Task: estimate the DFT (PBE) result for orthorhombic PdSr2O3 in Immm (+1.2% biaxial strain in the (001) plane) (remark: without LO-TO splitting).
Answer: top zone-centre optical mode 546 cm^-1